Simulation summary

| formula | symmetry | method | remark | result |
|---|---|---|---|---|
| triclinic V4Mo2O13 | No. 1 | r2SCAN+U | the magnetic order is undecided | maximum on-site magnetic moment 1.42 μ_B; magnetization 0.30 T; lowest energy among non-FM spin configurations, referenced to FM 1 meV per magnetic atom |
| cubic ordered Mg0.5Zn0.5Ag | No. 225 | r²SCAN | - | calculated Eg 0.00 eV |